DFT results

| compound | symmetry | theory | energy above the convex hull [meV per atom] | volumetric mass density [g/cm^3] | spin-orbit-corrected formation energy per atom [eV atom⁻¹] |
|---|---|---|---|---|---|
| Fr3TiCl6 | No. 15 | r²SCAN+U+rVV10 | 25 | 4.08 | -2.134 |